At the PBEsol+SOC level, GaAlP2 (space group R3m) (remark: doubtful: the k-points may have missed a band edge, or a crossing of bands) shows an electron effective mass of 0.39 m₀.

Measurements on unstrained SrTiO3 (cubic perovskite, Pm-3m) find a smallest direct gap of 3.75 eV. According to GW (G0W0 from PBE), cubic SrTiO3 (space group Pm-3m) (ε_biax = -1% in the (111) plane) has a theoretical direct band gap of 3.667 eV.